First-principles data

The etch step (*Si)2Si(OH)2 + H2O2(g) → (*Si)Si(OH)3 + *Si(OH) (H2O2 breaking the Si-Si back bond; once the site has reacted with 1 H2O) on Si(111) whose top-layer Si atoms each carry one H (1.15 nm^2 surface supercell) was studied in rev-vdW-DF2//r2SCAN+rVV10 (remark: not checked against measurements), where its reaction energy with the separated reactants as the zero of energy equals -4.30 eV.
*CH$_{3}$N(CH$_{3}$)CH$_{2}$CH$_{2}$NCH$_{3}$ → *CH$_{3}$N(CH$_{3}$)CH$_{2}$CH$_{2}$NCH$_{2}$ + *H on CoSi$_{2}$(111) (Si-terminated) was studied in rev-vdW-DF2 (remark: not checked against measurements), where its ΔE$_{rxn}$ (species adsorbed separately) equals 0.39 eV.
The reaction O-[C4H12NSi]* + Hf(OtBu)4 → O-Hf(OtBu)3* + [C4H12NSi]OtBu (Hf(OtBu)4 = tetrakis(tert-butoxo)hafnium) at a full inhibitor layer of bis(dimethylamino)dimethylsilane (bound by SiMe2(NMe2)2 + H* → SiC4H12N* + C2H7N; 1.7 per nm²) on amorphous HfO$_{2}$ surface bearing 6.7 OH groups per nm² (simulation cell cross-section 1.19 nm²) was studied in ωB97M-V//r2SCAN+rVV10 (remark: not checked against measurements; one patch of a glass that a learned potential made), where its energy of the adsorbed products relative to the separated reactants equals -0.57 eV.
Within optB88-vdW//rev-vdW-DF2, the surface reaction Al(iPr-amd)Cl₂(ads) → AlCl₂(ads) + iPr-amd(ads) on NiAl(110) (Al/Ni termination) (iPr-amd: N,N'-diisopropylacetamidinate) (remark: this method puts whole depositions too far uphill) is found to have a ΔE$_{rxn}$ (species adsorbed separately) of 0.24 eV.